First-principles data

Task: estimate the r2SCAN+U result for Cr2TiV2O10 in Pm.
Answer: largest atomic moment 2.39 μB, magnetisation 0.00 T and lead of parallel spins over the best other order -8 meV per magnetic atom